Computed values

SrAg₂In₂ in #139 / DFT (r2SCAN) / average QTAIM charge of Sr: 1.44 e / average QTAIM charge of Ag: -0.60 e / average QTAIM charge of In: -0.13 e
YSc3Al4 in Pmma / DFT (r2SCAN) / compression modulus: 76 GPa
CoRh₃Zn₂ in #123 / DFT (r2SCAN) / Co 3d electron count per atom (filled states): 7.4 / occupied Co 3d band center relative to the Fermi level: -3.74 eV / Rh 4d electron count per atom (filled states): 8.6 / occupied Rh 4d band center relative to the Fermi level: -2.42 eV / Zn 3d electron count per atom (filled states): 10 / occupied Zn 3d band center relative to the Fermi level: -6.90 eV
Ni₇GaBi₂As₂ in #139 / DFT (r2SCAN) / real relative permittivity (n² − k²) at 633 nm: -9.3 / absorptive part ε2 of the complex permittivity for 633 nm light: 21
YCu₂GaAl in #44 / DFT (r2SCAN) / 450 nm reflectance: 42 % / 550 nm reflectance: 42 % / 633 nm reflectance: 61 % / 650 nm reflectance: 64 %
KLi₄NbO₅ in #2 / DFT (r2SCAN) / me* (15° from [110]): 3.4 mₑ / me* (23° from [11̄1̄]): 7.6 mₑ / me* (17° from [011̄]): 16 mₑ
La₂Ir₂Ga in #71 / DFT (r2SCAN) / volume per atom: 22.2 A^3/atom
Mg2Pd3Ga in Cmmm / DFT (r2SCAN) / real relative permittivity (n² − k²) at 633 nm: -8.2 / absorptive part ε2 of the complex permittivity for 633 nm light: 5.7
Ba3CaAm2O9 in P-3m1 / DFT (r2SCAN) / electron effective mass in the ab plane: 15 mₑ
Sr3In2Cl8 in C2/m / r2SCAN + SOC / spin-splitting energy ΔE (VB): 0.00 meV / α (VB spin splitting): 0.00 eV Å / SOC-induced conduction-band spin splitting: 0.00 meV / linear spin-splitting coefficient of the conduction band: 0.00 eV Å
Rb₂KEuCl₆ in #166 / r2SCAN+rVV10 / volume per atom: 35.5 A^3/atom
elpasolite K₂NaCrF₆ / r2SCAN+U / K 3p electron count per atom (filled states): 6.0 / band center ε_3p − E_VBM of occupied K states: -11.73 eV / Cr 3d electron count per atom (filled states): 3.9 / band center ε_3d − E_VBM of occupied Cr states: -2.06 eV / F 2p electron count per atom (filled states): 5.7 / band center ε_2p − E_VBM of occupied F states: -3.50 eV